Calculated properties

Compound; Space group; Functional; Energy of mixing from Mg3Cd2Zn3S8 and Mg3Cd2Be3S8 in the Cmm2 structure [meV/atom]
monoclinic Mg3Cd2Be2ZnS8; P2, no. 3; r2SCAN; -7.344